First-principles data

| Compound | Symmetry | Method | Remark | Magnetic moment [μB per atom] |
|---|---|---|---|---|
| MnRuAl2 | Fm-3m | r²SCAN | the magnetic order is undecided | 0.84 |
| HgSiN2 | I-42d, tetragonal | r²SCAN | - | 0.00 |
| Zn3As2 | Pnn2, orthorhombic | r²SCANh | - | 0.00 |
| Dy4Mg2ZrGeO12 | P-1, triclinic | r²SCAN+rVV10 | 4f moments left out | 0.00 |
| MoOsB3 | P6_3mc, hexagonal | r²SCAN | - | 0.00 |
| Li5B3C11F2 | P3, trigonal | HSE | - | 0.00 |
| CaTa2Si4O14 | Pmc2_1, orthorhombic | r²SCAN | - | 0.00 |
| NbMo2C2 | Cmcm, orthorhombic | GGA-PBEsol | - | 0.00 |
| Cd3Se4 | P-42_1m, tetragonal | r²SCAN+D4 | - | 0.00 |
| Li4HgP2 | Cc, monoclinic | r²SCAN+rVV10 | - | 0.00 |
| Li2BeCl4 | Pnma | r²SCAN | - | 0.00 |
| Mg5Zr2Sb4 | P-4m2, tetragonal | GGA-PBEsol | - | 0.00 |